First-principles data

At the PET-MAD-S 1.6 (machine-learned potential) level, K4Ca2Cd2BiSb3 [Fmm2] shows a formation energy of -0.78 eV per atom.
According to PET-OMat-S (machine-learned potential), tetragonal magnesium tin nitride [I-42d] has a formation energy of -0.39 eV per atom.
At the mBEEF level, cubic Au2LiSn [Fm-3m] shows a formation energy of -0.47 eV per atom.
According to DFT (PBEsol), rhombohedral ordered In0.75Ga0.25As0.75P0.25 [R3m] has a formation energy of -0.19 eV per atom.
According to HSE06 hybrid DFT, monoclinic Al2As4In3N [Cm] has a formation energy of -0.36 eV per atom.
According to r2SCAN meta-GGA, rhombohedral BaMg2Zn [R3m] has a formation energy of -0.07 eV per atom.
At the r2SCAN meta-GGA level, cubic CoGaNi2 [F-43m] shows a formation energy of -0.16 eV per atom.
At the r2SCAN meta-GGA level, cubic NbO6ScSr2 [Fm-3m] shows a formation energy of -3.45 eV per atom.
According to HSE06 hybrid DFT, PdPtZn10 [C2/m] has a formation energy of -0.29 eV per atom.
According to SevenNet-0+D3(BJ) (machine-learned potential), Ta2O5 [Cmmm] (started as Cmmm) has a formation energy of -2.87 eV per atom. Measurements on Ta2O5 (β, orthorhombic) find a formation enthalpy of -2047.3 kJ/mol.
At the DFT (PBEsol) level, tetragonal Ag2KPS4 [I-42m] shows a formation energy of -0.50 eV per atom.
According to r2SCAN meta-GGA, tetragonal lithium uranate [I4/mmm] has a formation energy of -2.70 eV per atom. Measurements on Li2UO4 (Pnma) find a formation enthalpy of -1968.2 kJ/mol (298.15 K, weighted average of two calorimetric cycles, solution calorimetry).
At the r2SCAN meta-GGA level, triclinic ordered AgInSe0.5S0.5Te [P1] shows a formation energy of -0.46 eV per atom.
At the r2SCAN+SOC level, Sr2BaCd [P4mm] shows a formation energy of -0.18 eV per atom.
At the DFT (PBEsol) level, tetragonal ordered Hf1.5Ti1.5Fe2Ni [I4/mmm] shows a formation energy of -0.36 eV per atom.
At the r2SCAN+SOC level, TiZrTa2Si2 [I4mm] shows a formation energy of -0.65 eV per atom.
At the RPA@r2SCAN level, NbWTi2C4 [R3m] shows a formation energy of -0.62 eV per atom.
At the vdW-DF-cx level, hexagonal GaNbNi6 [P-6m2] (remark: doubtful: it includes the strain energy of another functional's geometry) shows a formation energy of -0.26 eV per atom.
At the r2SCAN meta-GGA level, trigonal S3TeWZr [P3m1] (remark: doubtful: it includes the strain energy of another functional's geometry) shows a formation energy of -0.86 eV per atom.
At the WC level, monoclinic B3CHf2Zr4 [C2] shows a formation energy of -0.52 eV per atom.
At the RPA@r2SCAN level, orthorhombic InMgZr2 [Cmmm] shows a formation energy of -0.19 eV per atom.
According to r2SCAN meta-GGA, cubic Ni4PtTi [F-43m] has a formation energy of -0.39 eV per atom.
At the DFT-LDA level, tetragonal ordered Sr0.5Ca0.5S3 [P-4] shows a formation energy of -1.20 eV per atom.
At the DFT-LDA level, monoclinic PdS3Si [C2/m] (remark: doubtful: it includes the strain energy of another functional's geometry) shows a formation energy of -0.65 eV per atom.
According to SCAN, trigonal SZr2 [P-3m1] (remark: doubtful: it includes the strain energy of another functional's geometry) has a formation energy of -1.25 eV per atom.
At the DFT-LDA level, monoclinic Al3Ca2Ge4Sn [Cm] (remark: doubtful: it includes the strain energy of another functional's geometry) shows a formation energy of -0.38 eV per atom.
According to r2SCAN meta-GGA, Mo4Ir3Rh [I4/mmm] has a formation energy of -0.29 eV per atom.
According to OFR2, A15 AuV3 (remark: doubtful: it includes the strain energy of another functional's geometry) has a formation energy of -0.07 eV per atom.
At the GAM level, hexagonal AsIrSr [P63/mmc] shows a formation energy of -0.33 eV per atom.
According to r2SCAN+rVV10, orthorhombic GaMoO4 [Cmmm] (remark: doubtful: it includes the strain energy of another functional's geometry) has a formation energy of -2.14 eV per atom.
According to mBEEF, monoclinic ordered Ba0.25Sr0.5Ca0.25Se [P2/m] has a formation energy of -2.24 eV per atom.
According to r2SCAN meta-GGA, CaLiAuAl [Cmc21] has a formation energy of -0.57 eV per atom.